Calculated properties

crystal  space group  case  functional  remark  result
monoclinic HfO2  -  Al_Hf–Sc_Hf center  PBE0  -  complex binding energy for (Al_Hf–Sc_Hf) (q = -2) formed from Al_Hf (q = -1) + Sc_Hf (q = -1) (positive if bound) -0.10 eV
FeTa4W3(011) surface  Pmmm, #47  top layer TaFe, then TaW  DFT (r2SCAN)  -  work function Φ 3.95 eV
Ir4Nb3W  Pmmm, #47  neutral V_Nb center, Wyckoff position 1a at (0, 0, 0), Nb-rich limit  DFT (r2SCAN)  -  formation energy before relaxation 3.47 eV; change in net magnetic moment 0.0 Bohr magnetons
ThB4  P4/mbm  (100) surface, ending in ThB over B  DFT (r2SCAN)  -  half the trace of the surface stress tensor (tensile positive) 3.7 N/m
ordered ZnTe0.5Se0.5  P-4m2, #115  Zn diffusion via vacancies, ion charge: 2, path: the easiest  r2SCAN+rVV10 on a learned potential's paths  -  migration barrier 0.95 eV
GaMn5Se8(110) surface  F-43m, #216  top layer MnSe (out of MnSe2), then Se (out of MnSe2) and Mn3GaSe4  DFT (r2SCAN)  -  local magnetic moment of the topmost Mn atoms 3.60 Bohr magnetons
Bi2LaS6Sr(010) surface  P21/c, #14  top layer S, then S (out of BiS), Bi (out of BiS) and S  r2SCAN+rVV10  -  surface energy γ 0.74 J/m²
2H-GaP  -  self-localized electron  DFT (r2SCAN)  no self-trapped carrier was found  trapping energy 0.00 eV
O2RbSc(10-14) surface  R-3m, #166  top layer O, then RbSc, from the bulk band edges  DFT (r2SCAN)  -  ionization potential 3.83 eV
MgP2  P43212  O on P's site, site 8b at 0.2 0.72 0.44  r2SCAN with HSE06 band edges  -  ε(0/+1) − Ev 1.05 eV; Ec − ε(0/+1) 1.11 eV; ε(-1/0) − Ev 1.35 eV; Ec − ε(-1/0) 0.80 eV
Cd4SSe2Te  I-42m, #121  vanadium-for-Cd substitution, growth conditions most conducive to defect formation  r2SCAN+rVV10 with HSE06 band edges  -  defect formation energy at mid-gap 1.08 eV
BaSr3O4  Cmmm  (201) surface, ending in BaSr3O4 over BaSr3O4  DFT (r2SCAN)  -  surface energy γ 0.52 J/m²
BaLa2O5Pt  P4/mbm, #127  Mn_Pt center  r2SCAN with HSE06 band edges  -  PL FWHM (300 K, electron capture, initial charge +1) 0.51 eV
orthorhombic CaFeO3  -  neutral V_Fe center, in the iron-rich limit  r2SCAN+U  -  formation energy before relaxation 8.54 eV; change in net magnetic moment -6 Bohr magnetons
S2Zr  P63mc, #186  Tb_Zr center  r2SCAN+rVV10 with HSE06 band edges  4f levels left out  ε(-1/0) − Ev 0.03 eV; Ec − ε(-1/0) 1.76 eV
Cd5SeS4  R3m  interstitial Se  r2SCAN+rVV10 with HSE06 band edges  -  PL FWHM (300 K, electron capture, initial charge +1) 0.33 eV
Bi2INdO4  P4/mmm, #123  F_O center, growth conditions most conducive to defect formation  r2SCAN with HSE06 band edges  further charges may be stable  charge-state +1 formation energy (EF at the VB maximum) -1.41 eV; charge-state 0 formation energy (EF at the VB maximum) 0.63 eV
BaCaF6Mg(10-11) surface  P-31c, #163  top layer F, then BaF (out of BaF2) and Mg, from the bulk band edges  DFT (r2SCAN)  -  ionization potential 8.31 eV
cubic ZnIn2S4  Fd-3m  interstitial In  r2SCAN with HSE06 band edges  further charges may be stable  ε(+2/+3) − Ev 1.40 eV; Ec − ε(+2/+3) 0.96 eV; ε(+1/+2) − Ev 1.55 eV; Ec − ε(+1/+2) 0.81 eV; ε(-1/+1) − Ev 2.27 eV; Ec − ε(-1/+1) 0.09 eV
ordered zinc-blende In0.5Ga0.5As  -  interstitial Br (Br_i) diffusion, singly positive  RPA+ on r2SCAN's orbitals  not checked against measurements  (0 0 1) in-plane migration barrier 1.21 eV
Mn2O8Sn3(31-1) surface  C2/m, #12  top layer O, then SnO2, from the bulk band edges  r2SCAN+U  -  conduction band minimum below the vacuum level 4.71 eV
clinopyroxene GeMgO3  -  Ge_Mg center, site multiplicity 4, Wyckoff letter e, coordinates 0 0.09 0.25  r2SCAN with HSE06 band edges  further charges may be stable  ε(0/+2) − Ev 3.36 eV; Ec − ε(0/+2) 1.23 eV
Co3Ni(110) surface  Pm-3m, #221  top layer CoNi, then 2 Co  DFT (r2SCAN)  -  work function Φ 4.33 eV
Mn5Ta4V(100) surface  P4/mmm, #123  top layer Ta4V, then 5 Mn and, on the other side, top layer 5 Mn, then Ta4V  DFT (r2SCAN)  -  averaged surface energy E_surf 2.57 J/m²; mean surface stress (fxx + fyy)/2 (tension positive) 2.7 N/m